HfTiSi2 in Pmc2_1 (uniaxial [100] strain of -2.4%) was studied in CHGNet 0.3.0 (machine-learned potential), where its energy relative to the unstrained cell equals 1.870 meV/atom and its uniaxial stress, positive in tension equals -1.782 GPa.
Ni2GeSi in Pmn2_1 (uniaxial [001] strain of +1.5%) was studied in PET-MAD-S 1.6 (machine-learned potential), where its energy relative to the unstrained cell equals 1.080 meV/atom and its uniaxial stress, positive in tension equals 1.834 GPa.
GeSiO4 in Cmmm (+3% biaxial strain in the (001) plane, other dimensions held) was studied in SevenNet-l3i5+D3(BJ) (machine-learned potential), where its energy relative to the unstrained cell equals 23.54 meV/atom and its mean in-plane stress, positive in tension equals 13.29 GPa.
Within GGA-PBEsol, SnSiO4 in C2 (uniaxial [010] strain of -1.5%) is found to have an energy relative to the unstrained cell of 0.506 meV/atom and a uniaxial stress, positive in tension of -0.442 GPa.
In5As4Sb in I-4m2 ([100], [001] shear strain component = +1.5%) was studied in MACE-MPA-0+D3(BJ) (machine-learned potential), where its energy relative to the unstrained cell equals 0.608 meV/atom and its shear stress equals 0.435 GPa.
TiO2 in Pnma (-1.5% biaxial strain in the (001) plane) was studied in GFN1-xTB (tight binding) (remark: doubtful: it relaxed to a cell whose proportions differ from the given one's by over 8%), where its energy relative to the unstrained cell equals 1.047 meV/atom and its mean in-plane stress, positive in tension equals -0.678 GPa.
Within GGA-PBE, GaAlO3 in Cm (+1% isotropic strain within the (100) plane) is found to have an energy relative to the unstrained cell of 1.547 meV/atom and a mean in-plane stress, positive in tension of 2.539 GPa.
Within optB88-vdW, C15 TiCo2 in Fd-3m (+1.5% uniaxial strain along [001]) (remark: doubtful: it includes the strain energy of another functional's geometry) is found to have an energy relative to the unstrained cell of -0.162 meV/atom.